DFT results

compound; space group; system; functional; remark; result
gas-phase reaction Zr(OEt)4 + HF → ZrF(OEt)3 + EtOH; -; -; transition-state theory on PBE0-D3(BJ); "not checked against measurements; the reactants first form a complex; the barrier from the reactants' complex may be much higher; at the collision or kT/h limit"; log10(k_obs/s⁻¹) under pseudo-first-order conditions, 100 Pa co-reactant, 200 °C 6.9
single Mo vacancy at the bcc-Mo(111) surface; -; ideal bulk-truncated surface; RPBE; "the same calculation in r2SCAN missed its lab check on pure metals' adatoms; this ideal face wouldn't be stable in equilibrium"; "migration energy 1.40 eV; activation energy of diffusion, formation plus migration 1.99 eV"
a-Al₂O₃ with an OH site density of 7.2 sites/nm²; -; "reaction O-H* + GaCl3 → O-GaCl2* + HCl at a full inhibitor layer of (dimethylamino)trimethylsilane (bound by SiMe3(NMe2) + H* → SiC3H9* + C2H7N; 2.7 per nm²), less one molecule per cell,, supercell area 1.11 nm², p_gas = 10 Pa"; transition-state theory on HSE06-D3(BJ)//r2SCAN+rVV10; "not checked against measurements; from a constrained structure, not a true saddle; one patch of a glass that a learned potential made; the slab has a lower form; the true top may be higher; with estimated vibrations"; "log₁₀ of the net reaction rate per surface site (s⁻¹) at 150 °C, side reactions ignored -3.0; log₁₀ of the net reaction rate per surface site (s⁻¹) at 250 °C, side reactions ignored 0.1; log₁₀ of the net reaction rate per surface site (s⁻¹) at 350 °C, side reactions ignored 2.1"
4H-SiC; P63mc; Si on C's site next to interstitial O, 4H polytype, charge +2, C1 symmetry, local vibrational mode: the 5th highest of 5, shared by the defect's O and Si, in a phonon gap; r²SCAN; its lab check passed, but had no case like this; "harmonic frequency ω 649 cm⁻¹; harmonic LVM frequency ω with ³⁰Si instead of ²⁸Si as the defect Si atom 645 cm⁻¹; harmonic wavenumber (³⁰Si in place of ²⁸Si at a Si 2.19 Å from the defect's Si) 647 cm-1"